With DFT (r2SCAN), we obtain for HfCu2P2 [P-3m1] a modulus of elasticity in shear of 71 GPa and a Young's modulus (Y) of 183 GPa.
With DFT (r2SCAN), we obtain for Nb4Sc4F27 [No. 2] (remark: the magnetic order is undecided) a maximum local moment m_max of 0.77 μ_B, a magnetization of 0.02 T and an energy by which FM order is favored over the best competing order of -0.7 meV per magnetic atom.